DFT results

| formula | symmetry | method | shear modulus G [GPa] | Young's modulus E [GPa] | experiment |
|---|---|---|---|---|---|
| CsInSi7Te12 | P1 | DFT-PBEsol | 3 | 7 | - |
| MgN$_{6}$Sc$_{3}$Zr$_{2}$ | C2/m | DFT-r2SCAN | 165 | 395 | - |
| AlSi7C8 | F-43m | DFT-r2SCAN | 138 | 340 | - |
| Fe$_{3}$Gd$_{2}$Ni$_{7}$ | C2/m | DFT-r2SCAN | 64 | 167 | - |
| Mo3S4 | R-3 | DFT-r2SCAN | 29 | 76 | - |
| PdO2 | Pbcn | r2SCAN+rVV10 | 71 | 184 | - |
| O$_{8}$Sc$_{4}$Ti | Amm2 | DFT-r2SCAN | 59 | 158 | - |
| P$_{2}$SrTh | R$\bar{3}$m | r2SCAN+rVV10 | 47 | 116 | - |
| La$_{4}$O$_{12}$Ti$_{3}$ | R$\bar{3}$ | DFT-PBEsol | 77 | 201 | - |
| ZnBeS2 | R3m | r2SCAN+rVV10 | 47 | 119 | - |
| CsNaO$_{12}$Si$_{4}$V$_{2}$ | C2/m | r2SCAN+U | 45 | 112 | - |
| CHf$_{4}$N$_{3}$ | P4/mmm | DFT-PBEsol | 182 | 447 | - |
| ZnInOF3 | Amm2 | r2SCAN+rVV10 | 36 | 99 | - |
| KO$_{6}$ScZn$_{4}$ | R$\bar{3}$m | DFT-r2SCAN | 54 | 143 | - |
| cubic O$_{3}$Sb$_{2}$ | - | r2SCAN+rVV10 | 18 | 44 | - |
| O$_{11}$Y$_{2}$Zr$_{4}$ | Cm | DFT-r2SCAN | 97 | 251 | (ZrO2)0.8(Y2O3)0.2 (alloy, cubic, Fm-3m): Young's modulus = 185 GPa (single crystal, 293 K, static modulus, after annealing) |
| AlCo$_{2}$Rh$_{3}$S$_{8}$ | R$\bar{3}$m | r2SCAN+rVV10 | 52 | 135 | - |
| Mg$_{5}$Pd$_{5}$Sb | P3m1 | r2SCAN+rVV10 | 43 | 112 | - |
| PbS$_{3}$SeSr$_{3}$ | P4/mmm | r2SCAN+rVV10 | 32 | 81 | - |
| Al$_{4}$In$_{4}$SiSnTe$_{8}$ | P$\bar{4}$ | r2SCAN+rVV10 | 19 | 47 | - |
| Ta3Be2GaC | P3m1 | DFT-r2SCAN | 96 | 245 | - |
| O$_{14}$S$_{2}$Sm$_{2}$Te$_{2}$Zn | P$\bar{1}$ | DFT-r2SCAN | 27 | 67 | - |
| CsCo4As4 | Cmmm | DFT-r2SCAN | 22 | 54 | - |
| RbCuO | R-3c | r2SCAN+U | 7 | 19 | - |
| Co$_{3}$Ga$_{3}$O$_{8}$ | R$\bar{3}$m | DFT-r2SCAN | 82 | 216 | - |
| BiNa$_{3}$Sb$_{2}$Se$_{6}$ | P$\bar{1}$ | DFT-r2SCAN | 20 | 45 | - |
| Ga$_{2}$Nb$_{3}$O$_{12}$Ta | C2/m | DFT-r2SCAN | 108 | 281 | - |
| O$_{6}$ScV$_{2}$Zr | R3 | DFT-r2SCAN | 84 | 220 | - |
| YZrSi2O3N3 | Cc | DFT-r2SCAN | 98 | 247 | - |
| Ta3AsSe2 | P-62m | DFT-PBEsol | 97 | 247 | - |
| GeHf$_{4}$Pt$_{5}$S$_{20}$ | C2/m | r2SCAN+rVV10 | 23 | 58 | - |
| PbS$_{3}$Sc | R$\bar{3}$ | DFT-r2SCAN | 22 | 56 | - |